DFT results

Crystal; Symmetry; Case; Method; Remark; Result
CsN3O4; Pca21; (110) surface, ending in Cs over O and Cs, from the bulk band edges; HSE06; -; electron affinity 2.47 eV
Zn2TeSe; P3m1, No. 156; Se-on-Te antisite defect (Se_Te), optimal growth conditions for forming the defect; r²SCAN+rVV10 with HSE06 band edges; -; formation energy with Fermi level in mid gap -0.08 eV
SrBi2O4; C2/m, No. 12; O interstitial (O_i); HSE06; -; emission width at 300 K (hole capture at charge -1) 0.64 eV
c-boron nitride; -; defect pair of a Mg substitutional on B and a missing B atom (Mg_B–v_B); HSE06; "Mg_B–v_B(0) can rearrange into a lower defect; Mg_B–v_B can rearrange into a lower defect"; binding energy (positive if they attract) (between neutral defects) 1.27 eV
NaErO2; C2/c; interstitial H; r²SCAN with HSE06 band edges; 4f levels left out; "transition level above valence band (+1/-1) 4.04 eV; transition level below conduction band (+1/-1) 1.83 eV"
Y2CoRu3; R-3m, No. 166; (01-12) facet, top layer Y, then 2 Ru; r²SCAN; -; work function 2.94 eV
karrooite (magnesium dititanate); Cmcm, No. 63; Al substitutional on Mg (Al_Mg), optimal growth conditions for forming the defect; r²SCAN with HSE06 band edges; further charges may be stable; formation energy with Fermi level at valence band top (charge +1) -3.66 eV
PtPb3Bi; P42/mnm; (100) surface, ending in Bi over Pb; r²SCAN+rVV10; -; work function 4.10 eV
C6H18N2O6S2Zn; C2/c; (110) surface, ending in H over C, O (out of HO), H (out of HO), Zn and S; r²SCAN+rVV10; -; surface energy 1.12 J/m2
SrCu2GeS4; P3_221, No. 154; Cu-on-Sr antisite defect (Cu_Sr), optimal growth conditions for forming the defect; r²SCAN with HSE06 band edges; further charges may be stable; formation energy with Fermi level in mid gap 1.29 eV
β-gallium oxide; -; interstitial Ti (Ti_i) diffusion, q=+4; r²SCAN; this method missed its lab check; migration barrier (along [0 0 1]) 0.81 eV
YBrF2; R-3m, No. 166; -; r²SCAN+rVV10; -; energy of formation -3.74 eV/atom
Ba3Al2Sn2; Immm, No. 71; (013) facet, top layer Ba, then Al; r²SCAN; -; work function 2.03 eV
LaAuOSe; Cmme, No. 67; (111) facet, top layer half a plane of Au, then Se, from the bulk band edges; HSE06; -; electron affinity 3.81 eV
magnesium cyanamide (MgCN2); R-3m, No. 166; S substitutional on N (S_N); HSE06; -; "transition level above valence band (+1/0) 2.87 eV; transition level below conduction band (+1/0) 2.21 eV; transition level above valence band (0/-1) 3.05 eV; transition level below conduction band (0/-1) 2.03 eV; transition level above valence band (-1/-2) 4.20 eV; transition level below conduction band (-1/-2) 0.88 eV"
VWO4; Cmmm, No. 65; (010) facet, top layer O, then VWO2; r²SCAN; -; tensile surface stress averaged over directions -0.4 N/m
Ca2ZnO3; Cmc2_1, No. 36; H interstitial (H_i); r²SCAN with HSE06 band edges; -; "transition level above valence band (+1/-1) 3.27 eV; transition level below conduction band (+1/-1) 0.80 eV"
ScCoSi; Pnma, No. 62; (001) facet, top layer Sc, then Si; r²SCAN; -; work function 2.84 eV
Sr3W2O9; C2/c, No. 15; Sr interstitial (Sr_i); r²SCAN with HSE06 band edges; further charges may be stable; "unpaired electrons (charge +2) 0.00; unpaired electrons (charge +1) 1; unpaired electrons (charge 0) 0.00"
perovskite SrIrO3; Pnma; dilute Bi solute; r²SCAN; "it replaces Sr; with a chemical potential of -4.9 eV for the replaced atom"; heat of solution from its element -0.58 eV
chalcopyrite CdSnP2; I-42d; self-trapped electron; r²SCAN+rVV10; no self-trapped carrier was found; trapping energy 0.00 eV
zirconium silicate (ZrSiO4); I4_1/amd, No. 141; defect pair of a N substitutional on O and a P substitutional on Si (N_O–P_Si); HSE06; "N_O–P_Si(+6) may not be converged; shallow levels aren't counted"; highest stable charge 6 e
Cs2Ni(NO3)4; P-1, No. 2; (001) facet, top layer O, then O and CsN, from the bulk band edges; r²SCAN+U; -; electron affinity 2.88 eV
Cs9GaO4; I4/mcm, No. 140; (110) facet, top layer Cs, then 4 Cs; r²SCAN+rVV10; -; work function 2.12 eV